DFT results

H2SiCO (Cmc21, No. 36), gap: G0W0, wavelength: 193, thickness: 500 | r²SCAN+rVV10 with independent particles and G0W0's gap, at 193 nm | index of refraction at λ = 193 nm (if hν is below the direct bandgap) 1.80 | birefringence Δn at 193 nm for a photon energy below the direct gap 0.184